- trigonal AlInSrGe$_2$ in P3m1: PET-MAD-S 1.6 (machine-learned potential) lowest optical phonon at the zone centre (negative if imaginary) 76.48 cm⁻¹